crystal & symmetry & method & result \\
\hline
MgCdSi2P4 & #82 & DFT-r2SCAN & ab-plane hole mass 0.70 m₀; hole effective mass along the c axis 0.55 m₀ \\
CsLiPm2S4 & Cmcm & r2SCAN+rVV10 & hole effective mass along the c axis 0.86 m₀; hole effective mass along the a axis 2.1 m₀; b-axis hole mass mh,b 4.5 m₀ \\
ZnTiMo(PO4)3 & #161 & r2SCAN+U & hole effective mass along the c axis 43 m₀ \\
LiFeF4 & #15 & r2SCAN+U & b-axis hole mass mh,b 6.9 m₀; hole effective mass perpendicular to the bc plane 7.1 m₀; hole effective mass along the c axis 9.3 m₀ \\
LiAcUO5 & #15 & DFT-r2SCAN & hole eff. mass (3° from bc-plane normal) 0.95 m₀; b-axis hole mass mh,b 1.3 m₀; effective hole mass along a direction tilted 3° from the c axis 5.9 m₀ \\
OsGa3 & #136 & DFT-r2SCAN & ab-plane hole mass 0.74 m₀; hole effective mass along the c axis 0.37 m₀ \\
Ag3InF8 & P1 & DFT-r2SCAN & mh* at 5° from [10−1] 0.89 m₀; mh* at 17° from [101] 3.0 m₀ \\
C10H16Br4Se & C2/c & r2SCAN+rVV10 & hole eff. mass (13° from bc-plane normal) 2.6 m₀; b-axis hole mass mh,b 6.2 m₀; effective hole mass along a direction tilted 13° from the c axis 11 m₀ \\
Tb7FeI12 & #148 & r2SCAN+rVV10 & ab-plane hole mass 1.9 m₀; hole effective mass along the c axis 1.5 m₀ \\
Cs2SiOS2 & #2 & r2SCAN+rVV10 & hole eff. mass (23° from bc-plane normal) 5.5 m₀; mh* at 10° from [011] 9.2 m₀; mh* at 22° from [11−1] 30 m₀ \\
KGeVS3 & #11 & DFT-r2SCAN & b-axis hole mass mh,b 0.42 m₀; effective hole mass mh parallel to [101] 0.56 m₀; mh* at 18° from [10−1] 17 m₀ \\
Hf2ZrNi4Bi2Sb2 & #121 & DFT-r2SCAN & ab-plane hole mass 1.0 m₀; hole effective mass along the c axis 0.96 m₀ \\